{"formula": "Ca7BeMo8O32", "sg": "P1", "xc": "r2SCAN", "formation enthalpy [eV per atom]": -2.67}
{"formula": "orthorhombic BeSiN2", "sg": "Pna21", "xc": "r2SCAN+rVV10", "formation enthalpy [eV per atom]": -1.45}
{"formula": "Fe₂Rh", "sg": "Cmcm, No. 63", "xc": "r2SCAN", "formation enthalpy [eV per atom]": -0.19}
{"formula": "Ca8Ta11AsO38", "sg": "P2", "xc": "r2SCANh", "formation enthalpy [eV per atom]": -3.09}
{"formula": "Cd₄BeS₅", "sg": "I4̄, No. 82", "xc": "r2SCAN", "formation enthalpy [eV per atom]": -0.87}
{"formula": "Th₅Pb₄", "sg": "P6₃/mcm, No. 193", "xc": "r2SCAN", "formation enthalpy [eV per atom]": -0.50}
{"formula": "Na2SiO3", "sg": "Cmc21", "xc": "HSE06+D3", "formation enthalpy [eV per atom]": -2.52, "measured": "formation enthalpy = -1554.9 kJ/mol (298 K)"}
{"formula": "ZrSnF₆", "sg": "P2/c, No. 13", "xc": "r2SCAN+rVV10", "formation enthalpy [eV per atom]": -3.49}